First-principles data

## Ag4Zn3 in I4/mmm
DFT-r2SCAN results
remark: doubtful: it relaxed to a cell whose proportions differ from the given one's by over 8%
DOS near EF (about ±0.2 eV): 0.230 states/eV per atom

## AgPdF₄ in C2/m, no. 12, (1 0 0) face, 7.1 Å thin film
DFT-r2SCAN results
DOS near EF (about ±0.2 eV): 0.201 states/eV per atom

## In₄CuAg₂ in C2/m, no. 12, (0 0 1) face, 5.4 Å thin film
r2SCAN+rVV10+SOC results
DOS near EF (about ±0.2 eV): 0.518 states/eV per atom

## Rh₃Cr in I4/mmm, no. 139, (1 0 0) face, 7.5 Å thin film
TASK results
remark: doubtful
DOS near EF (about ±0.2 eV): 1.165 states/eV per atom
spin polarization around the Fermi energy: 32.88 %
maximum local spin moment: 3.776 Bohr magnetons

## Ni₇HfAs₂ in I4/mmm, no. 139, (1 0 0) face, 3.7 Å thin film
r2SCAN+SOC results
DOS near EF (about ±0.2 eV): 0.399 states/eV per atom

## In₂AgAu₆ in P4₂/mnm, no. 136, (1 0 0) face, 13.3 Å thin film
DFT-PBEsol results
DOS near EF (about ±0.2 eV): 0.348 states/eV per atom

## Al₆Cu₂AgNi in Cm, no. 8, (0 1 0) face, 6.2 Å thin film
DFT-HSE06 results
remark: doubtful
DOS near EF (about ±0.2 eV): 0.261 states/eV per atom

## B19 PtV, (0 0 1) face, 19.0 Å thin film
DFT-r2SCAN results
DOS near EF (about ±0.2 eV): 1.060 states/eV per atom

## Rh₄MoZr₅ in P4/mmm, no. 123, (1 0 1) face, 12.9 Å thin film
HSE12s results
DOS near EF (about ±0.2 eV): 0.658 states/eV per atom

## NiZn2Al6 in P-62m
MGGAC results
DOS near EF (about ±0.2 eV): 0.240 states/eV per atom

## Zn₃CoTi₄ in P4/mmm, no. 123, (1 1 0) face, 4.3 Å thin film
HSEsol results
DOS near EF (about ±0.2 eV): 0.367 states/eV per atom
spin polarization around the Fermi energy: 22.13 %
maximum local spin moment: 1.612 Bohr magnetons

## Pt₂Rh in I4₁/amd, no. 141, (0 0 1) face, 5.8 Å thin film
DFT-r2SCAN results
DOS near EF (about ±0.2 eV): 1.861 states/eV per atom

## V2Au3 in P4/nmm, (110) surface, 7.0 Å film
DFT-PBEsol results
remark: not the ground state; doubtful: the cells may be in different spin or electronic states, so their differences needn't come from the stated change
DOS near EF (about ±0.2 eV): 1.099 states/eV per atom
spin polarization around the Fermi energy: 19.42 %

## W₂TaS₃Se₃ in Cm, no. 8, free-standing 2D crystal, layer count 1
r2SCAN+D3(BJ) results
DOS near EF (about ±0.2 eV): 0.319 states/eV per atom

## Al₅Ni₄Ru in P4/mmm, no. 123, (1 1 0) face, 4.1 Å thin film
DFT-r2SCAN results
DOS near EF (about ±0.2 eV): 0.598 states/eV per atom

## iron disilicide in P4/mmm, no. 123, (1 1 0) face, 9.5 Å thin film
DFT-PBEsol results
DOS near EF (about ±0.2 eV): 0.531 states/eV per atom

## Zn₂YGe₂ in Cmcm, no. 63, (0 0 1) face, 4.0 Å thin film
DFT-PBEsol results
remark: doubtful
DOS near EF (about ±0.2 eV): 0.363 states/eV per atom

## TaMgN₂ in I4₁/amd, no. 141, (1 0 1) face, 11.5 Å thin film
HSEsol+SOC results
DOS near EF (about ±0.2 eV): 0.186 states/eV per atom

## Pb₂Lu in I4/mmm, no. 139
HISS results
DOS near EF (about ±0.2 eV): 0.667 states/eV per atom
⟨vF⟩: 8.558 10⁵ m/s

## LaZn3Si in I4mm, (100) surface, 6.2 Å film
DFT-r2SCAN results
DOS near EF (about ±0.2 eV): 0.440 states/eV per atom

## Ni2Cu in I41/amd, (001) surface, 5.2 Å film
DFT-HSE06 results
DOS near EF (about ±0.2 eV): 0.204 states/eV per atom
spin polarization around the Fermi energy: 0.38 %
maximum local spin moment: 0.929 Bohr magnetons

## cobalt monogermanide in Pnma, no. 62, (1 0 0) face, 13.4 Å thin film
DFT-HSE06 results
remark: doubtful: the cells may be in different spin or electronic states, so their differences needn't come from the stated change
DOS near EF (about ±0.2 eV): 0.171 states/eV per atom

## PdPt₄Fe₅ in P4/mmm, no. 123, (1 1 0) face, 7.6 Å thin film
DFT (LDA) results
DOS near EF (about ±0.2 eV): 1.141 states/eV per atom
spin polarization around the Fermi energy: -63.05 %
maximum local spin moment: 3.249 Bohr magnetons

## Al₄Pt₄Ba in I4/m, no. 87, (1 0 0) face, 8.7 Å thin film
BEEF-vdW results
remark: doubtful
DOS near EF (about ±0.2 eV): 0.523 states/eV per atom

## Al₆Rh₅Ru in Immm, no. 71, (0 0 1) face, 18.9 Å thin film
DFT-r2SCAN results
DOS near EF (about ±0.2 eV): 0.258 states/eV per atom

## Pd₃Ti₅ in P4/mmm, no. 123, (1 1 0) face, 8.2 Å thin film
vdW-DF2 results
DOS near EF (about ±0.2 eV): 1.323 states/eV per atom

## In₃La₄ in R-3, no. 148, (11-20) face, 14.6 Å thin film
r2SCAN+SOC results
DOS near EF (about ±0.2 eV): 0.843 states/eV per atom

## Sr2CaAg6, (10-10) film, about 7 Å thick ({11-20} on the underlying hexagonal axes)
DFT (LDA) results
remark: doubtful: the k-mesh, or the interpolation on it, may be too coarse
DOS near EF (about ±0.2 eV): 0.337 states/eV per atom

## NiCo₄ in Immm, no. 71, (0 0 1) face, 6.1 Å thin film
PBEsol+SOC results
DOS near EF (about ±0.2 eV): 1.141 states/eV per atom
maximum local spin moment: 1.803 Bohr magnetons
maximum magnitude of the site-projected orbital moment: 0.106 Bohr magnetons

## IrZr₃ in I-42m, no. 121, (1 0 0) face, 13.3 Å thin film
DFT-HSE06 results
DOS near EF (about ±0.2 eV): 0.894 states/eV per atom

## MoTiSi in Pnma, no. 62, (0 0 1) face, 4.0 Å thin film
r2SCAN+D3(BJ)-ATM results
DOS near EF (about ±0.2 eV): 0.817 states/eV per atom

## Hf4MoPd in P4/mmm
r2SCAN+D3(BJ) results
DOS near EF (about ±0.2 eV): 1.186 states/eV per atom